Q: What does r2SCAN give for TiZrCaBaO6 (P4mm) (remark: doubtful)?
A: The mh* (harmonic average over directions) is 1.679 m₀.

Task: estimate the optB88-vdW result for TaS2H (R3m).
Answer: mh* (harmonic average over directions) 0.781 m₀